DFT results

V$_{2}$CrRh$_{5}$ (Amm2), Amm2 order with 50% unlike pairs | DFT-r2SCAN | electronic density of states near the Fermi level (within about 0.4 eV) 0.972 states/eV per atom | total energy minus that of the Amm2 configuration in which 100% of pairs are unlike 93.27 meV/atom